Simulation summary

Q: What does r²SCAN give for PbPd4 (R-3m)?
A: The energy of formation is -0.24 eV per atom.

Task: estimate the r2SCAN+rVV10 result for TlSrBr2Cl (Cmcm).
Answer: energy of formation -1.96 eV per atom

Task: estimate the r²SCAN result for NScV (P4/nmm).
Answer: energy of formation -1.36 eV per atom

Task: estimate the r2SCAN+U result for Ca8Cr7O32V (I222).
Answer: energy of formation -2.46 eV per atom

Task: estimate the r²SCAN result for CaBi4Si3O13 (P63).
Answer: energy of formation -2.29 eV per atom

Q: What does r²SCAN give for As2S2SiZn3 (P-4m2)?
A: The energy of formation is -0.60 eV per atom.

Task: estimate the r²SCAN result for VPt4Ag3 (R-3m).
Answer: energy of formation -0.17 eV per atom

Q: What does r²SCAN give for LaRhSi (P4/nmm)?
A: The energy of formation is -1.00 eV per atom.

Task: estimate the r2SCAN+U result for Be3Cu2O5 (I-4m2).
Answer: energy of formation -2.13 eV per atom

Q: What does r2SCAN+rVV10 give for F7Ge2NbO (Pc)?
A: The energy of formation is -2.70 eV per atom.

Q: What does r2SCAN+rVV10 give for CsNiGe4As6Te18 (P-3m1)?
A: The energy of formation is -0.04 eV per atom.

Q: What does r2SCAN+U give for Ga2Ni6O9 (P-31m)?
A: The energy of formation is -1.46 eV per atom.

Q: What does r²SCAN give for Al2FeTe4 (I-4)?
A: The energy of formation is -0.40 eV per atom.

Q: What does r2SCAN+rVV10 give for CaCoSi (P4/nmm)?
A: The energy of formation is -0.47 eV per atom.

Task: estimate the HSEsol result for As3InO9 (P21/c).
Answer: energy of formation -1.34 eV per atom

Task: estimate the r²SCAN result for Rh2RuSi4 (I4122).
Answer: energy of formation -0.65 eV per atom

Q: What does r2SCAN+U+rVV10 give for Ca3Fe2O12Si3 (Ia-3d)?
A: The energy of formation is -2.97 eV per atom.
When it is measured, the formation enthalpy is -5763.3 kJ/mol, or -2.9866 eV/atom (andradite, 298 K, calorimetry and phase equilibria).

Q: What does HSE06+D3 give for SnO (Cmcm)?
A: The energy of formation is -1.20 eV per atom.
Measurements on SnO (tetragonal, P4/nmm) find a formation enthalpy of -286 kJ/mol, or -1.48 eV/atom.

Task: estimate the r2SCAN+rVV10 result for Ge4Te3Se4 (P-3).
Answer: energy of formation -0.12 eV per atom

Task: estimate the r2SCAN+rVV10 result for In3SbSe6 (C2/m).
Answer: energy of formation -0.56 eV per atom

Task: estimate the r2SCAN+rVV10 result for AgUVO6 (P21/c).
Answer: energy of formation -2.49 eV per atom

Task: estimate the r²SCAN result for IrNi2O8Pd (Cmm2).
Answer: energy of formation -0.78 eV per atom

Q: What does HSE give for calcium dioxide (Pa-3)?
A: The energy of formation is -1.95 eV per atom.
In the lab, CaO2 (CaC2 type, I4/mmm) shows a formation enthalpy of -157.5 kcal/mol (298 K).

Task: estimate the r²SCAN result for BiGeO6Sb (P312).
Answer: energy of formation -1.61 eV per atom